Calculated properties

r2SCAN meta-GGA gives a regular C-C bond with added 2 F near the interface of SiO2 on the polar faces of 4H-SiC (model 4) (1.1 Å into the 4H-SiC from interface 1, the Si face, (0001), of 4H-SiC against SiO2) (remark: one site in one model; shallow levels aren't counted; the passivant doesn't stay bonded at the defect; the defect moves or rebonds away from this site) a stable charge state q at E$_{F}$ = E$_{V}$ (4H-SiC) of 0.00 e and a stable defect charge in the n-type limit (E$_{F}$ = E$_{CBM}$) of 4H-SiC of -2 e.